Compound	Symmetry	Method	Absorption of a small sphere in water (400 to 700 nm) [μm²/μm³]	Absorption of a small sphere in water (700 to 1350 nm) [μm²/μm³]
Ag2PdSn	F-43m	r2SCAN meta-GGA	27	2.1
BaCaIn2Sn2 intermetallic	P-3m1	r2SCAN meta-GGA	12	6.3
Sc2Ru3Ga2	C2/m	r2SCAN meta-GGA	13	3.7
Sc4Mg3In2 intermetallic	P-3m1	r2SCAN meta-GGA	22	5.0
Sc2Pt9Zn intermetallic	P4/mmm	r2SCAN meta-GGA	8.7	5.1
NiRuCuGe (nickel ruthenium copper germanide)	F-43m	r2SCAN meta-GGA	16	5.4
CaTiTaIr2 intermetallic	I-4m2	r2SCAN meta-GGA	14	7.7
MgPd3B	Cc	r2SCAN meta-GGA	19	6.0
K2GdIrO6 (potassium gadolinium iridium oxide)	Fm-3m	r2SCAN meta-GGA	31	4.7
LaCu2 intermetallic	P6/mmm	r2SCAN meta-GGA	27	3.0
BaIn4Sn2 intermetallic	P42/mnm	r2SCAN meta-GGA	11	2.5
SrRhZnSi2	I-4m2	r2SCAN meta-GGA	20	8.8
Pd12Cu3Au	P4/mmm	r2SCAN meta-GGA	17	3.5
La2Rh4PtB4 (lanthanum rhodium platinum boride)	Fmmm	r2SCAN meta-GGA	17	4.8
Sr2RhIrIn4 intermetallic	Amm2	r2SCAN meta-GGA	22	6.2
CaIn5O8 (calcium indium oxide)	F-43m	r2SCAN meta-GGA	5.3	16